| Compound | Space group | System | Method | Result |
|---|---|---|---|---|
| MgCdZnO₃ | Imm2 | -1.5% uniaxial strain along [100] | DFT (PBE) | longest O–X distance (X = first-shell neighbor) 2.218 Å; mean lateral strain ε_lat 0.513 % |
| CsLuC2O6 | C2/c | -2% uniaxial strain along [100] | r2SCAN meta-GGA | longest O–X distance (X = first-shell neighbor) 1.290 Å; mean lateral strain ε_lat 0.574 % |
| CdSnSiGeO₇ | P1 | -1.2% uniaxial strain along [010] | r2SCAN meta-GGA | longest O–X distance (X = first-shell neighbor) 1.764 Å; mean lateral strain ε_lat 0.444 % |
| ordered Mg₀.₁₂₅Zn₀.₈₇₅O | Pm | -1.5% uniaxial strain along [001] | DFT (PBE) | longest O–X distance (X = first-shell neighbor) 2.010 Å; mean lateral strain ε_lat 0.520 % |
| Si₂As₂O | Cmc2₁ | -0.75% biaxial strain in the (100) plane | DFT (PBEsol) | longest O–X distance (X = first-shell neighbor) 1.674 Å; lattice strain perpendicular to the (100) planes 0.191 % |
| barium indate | Ima2 | -2.25% uniaxial strain along [100] | DFT (PBEsol) | longest O–X distance (X = first-shell neighbor) 2.171 Å; mean lateral strain ε_lat 0.909 % |
| HfTi2VO8 | Pmmm | -1% uniaxial strain along [001] | DFT (PBEsol) | longest O–X distance (X = first-shell neighbor) 2.054 Å; mean lateral strain ε_lat 0.134 % |
| monoclinic hafnium dioxide | - | +1.2% biaxial strain in the (001) plane | DFT (PBEsol) | longest O–X distance (X = first-shell neighbor) 2.238 Å; lattice strain perpendicular to the (001) planes -1.062 % |
| ordered Sn₀.₂₅Ge₀.₇₅O₂ | Immm | +1.6% uniaxial strain along [010] | DFT (PBEsol) | longest O–X distance (X = first-shell neighbor) 2.036 Å; mean lateral strain ε_lat -0.197 % |
| ordered Ge₀.₂₅Si₀.₇₅O₂ | C2 | +2.4% biaxial strain in the (001) plane | r2SCAN meta-GGA | longest O–X distance (X = first-shell neighbor) 1.740 Å |
| VTa2NbO8 | Cmm2 | +2% biaxial strain in the (001) plane | DFT (PBEsol) | longest O–X distance (X = first-shell neighbor) 2.105 Å; lattice strain perpendicular to the (001) planes -1.940 % |
| Cd2MnO4 | Fmmm | - | DFT (PBEsol) | longest O–X distance (X = first-shell neighbor) 2.178 Å |
| NbRuO4 | Cmmm | - | r2SCAN meta-GGA | longest O–X distance (X = first-shell neighbor) 2.031 Å |
| TiRuV4W2O20 | Pm | +2.4% uniaxial strain along [001] | DFT (PBE) | longest O–X distance (X = first-shell neighbor) 2.041 Å; mean lateral strain ε_lat -0.602 % |
| monoclinic zirconium oxide | - | -4.5% biaxial strain in the (001) plane | DFT (PBEsol) | longest O–X distance (X = first-shell neighbor) 2.295 Å; lattice strain perpendicular to the (001) planes 4.479 % |
| InGaO₃ | Cm | +1% uniaxial strain along [010] | DFT (PBE) | longest O–X distance (X = first-shell neighbor) 2.238 Å; mean lateral strain ε_lat -0.277 % |
| AgZn₂GaO₄ | P2/m | at 4 GPa | DFT (PBEsol) | longest O–X distance (X = first-shell neighbor) 2.237 Å; volumetric change -2.516 % |
| HfMoO₅ | Pmn2₁ | - | DFT (PBEsol) | longest O–X distance (X = first-shell neighbor) 2.037 Å |
| tantalum(V) oxide | Pmm2 | - | DFT-LDA | longest O–X distance (X = first-shell neighbor) 2.120 Å |
| Sr₂HfTiO₆ | Pmm2 | - | DFT (PBEsol) | longest O–X distance (X = first-shell neighbor) 2.064 Å |
| MgSn₃Zn₂O₆ | Pm | -1.5% biaxial strain in the (001) plane | PBE+D3(BJ) | longest O–X distance (X = first-shell neighbor) 2.305 Å; lattice strain perpendicular to the (001) planes 1.176 % |
| Hf3ZrO8 | Amm2 | -0.5% uniaxial strain along [001] | DFT (PBE) | longest O–X distance (X = first-shell neighbor) 2.081 Å; mean lateral strain ε_lat 0.049 % |
| Ba₂ZrTiO₆ | Pmm2 | at 6 GPa | DFT (PBE) | longest O–X distance (X = first-shell neighbor) 2.114 Å; volumetric change -4.019 % |
| MgCdGa2Al2O8 | Imm2 | - | r2SCAN meta-GGA | longest O–X distance (X = first-shell neighbor) 2.098 Å |
| ordered W₀.₇₅Mo₀.₂₅O₃ | Pmmm | -0.5% uniaxial strain along [100] | DFT (PBE) | longest O–X distance (X = first-shell neighbor) 1.915 Å; mean lateral strain ε_lat 0.035 % |
| alpha-bismuth trioxide | P2₁/c | +3% biaxial strain in the (010) plane | r2SCAN meta-GGA | longest O–X distance (X = first-shell neighbor) 2.679 Å; lattice strain perpendicular to the (010) planes -2.955 % |
| Sr₂PdO₃ | Immm | -1.5% biaxial strain in the (100) plane | DFT (PBE) | longest O–X distance (X = first-shell neighbor) 2.049 Å; lattice strain perpendicular to the (100) planes 1.028 % |
| MnNi₃O₄ | P2/m | +1% biaxial strain in the (001) plane | DFT (PBEsol) | longest O–X distance (X = first-shell neighbor) 2.131 Å; lattice strain perpendicular to the (001) planes -0.886 % |
| LaAgW2O8 | C2/m | -1% biaxial strain in the (001) plane | DFT (PBEsol) | longest O–X distance (X = first-shell neighbor) 2.118 Å; lattice strain perpendicular to the (001) planes 1.015 % |
| MoCr₃O₈ | Cmmm | at 1.5 GPa | DFT (PBE) | longest O–X distance (X = first-shell neighbor) 1.979 Å; volumetric change -0.692 % |
| CaIrO3 | Cmcm | -0.8% biaxial strain in the (001) plane | DFT (PBEsol) | longest O–X distance (X = first-shell neighbor) 2.028 Å; lattice strain perpendicular to the (001) planes 0.465 % |
| PTaO₄ | Cmmm | - | DFT (PBEsol) | longest O–X distance (X = first-shell neighbor) 1.766 Å |